1. gaseous NbF4(NHtBu), name: (tert-butylamido)tetrafluoroniobium: ωB97M-V//ωB97X-D3(BJ) (remark: not checked against measurements) vertical ionization energy 10.11 eV, vertical electron affinity 1.15 eV, adiabatic electron affinity 1.75 eV, anion vertical detachment energy 2.29 eV